Calculated properties

With optB88-vdW, we obtain for the Ti3Mo(1 1 0) surface (#74) (4.5 Å slab) a work function of 3.99 eV.
Calculations on a (110) thin film of MoPtPd (thickness ≈ 11 Å, indices referred to the ordered cell, Ag substituted for the outermost Pd) with SG4 yield a work function of 4.98 eV.
With TM, we obtain for a (100) thin film of Ru4Ni3 (film thickness ~8 Å, {221}-oriented with respect to the parent cubic axes, Rh in place of the outermost Ru) a work function of 4.71 eV.
Calculations on the FeCoPd2(1 0 0) surface (#139) (3.7 Å slab) with DFT (PBEsol) yield a work function of 4.77 eV.
With r²SCAN+rVV10, we obtain for the AgAl3(0 1 0) surface (#59) (6.0 Å slab) a work function of 4.47 eV.
With HSE06 hybrid DFT, we obtain for the IrRhZn4Si2(11-20) surface (#187) (8.1 Å slab) (remark: doubtful: the cells may differ in a second way, such as a distortion that only some of them made, so their differences needn't come from the stated change) a work function of 4.89 eV.
With HSEsol, we obtain for a (001) film of VPt3 (about 9 Å thick ({0001} on the underlying hexagonal axes), with Rh for the outermost Pt) a work function of 5.24 eV.
Calculations on the V2MoRu3(1 1 0) surface (#123) (8.2 Å slab) with DFT-LDA yield a work function of 4.58 eV.
With HSE06 hybrid DFT, we obtain for the Nb5W4(1 0 0) surface (#139) (9.7 Å slab) a work function of 3.93 eV.
With r2SCAN meta-GGA, we obtain for the Pd2Au6Al(1 0 0) surface (#12) (21.1 Å slab) a work function of 4.93 eV.
With r2SCAN meta-GGA, we obtain for a (10-11) thin film of IrRh2In4 (thickness ≈ 8 Å, indices referred to the ordered cell, Al substituted for the outermost In) a work function of 4.18 eV.
Calculations on the (11-20) surface of Sc4Pd2AuIn (R-3m) (11.8 Å film) with r2SCAN meta-GGA yield a work function of 3.71 eV.
With HSE06 hybrid DFT, we obtain for the TaPd(1 1 0) surface (#129) (4.6 Å slab) a work function of 4.20 eV.
Calculations on the K2IrCl2Br4(0 0 1) surface (#12) (17.5 Å slab) with TASK yield a work function of 5.96 eV.
With r2SCAN meta-GGA, we obtain for the YPdGa(0 0 1) surface (#62) (7.5 Å slab) a work function of 3.18 eV.
Calculations on the (100) surface of CaCo2As2 (P4/nmm) (6.1 Å film) with DFT-LDA yield a work function of 3.93 eV.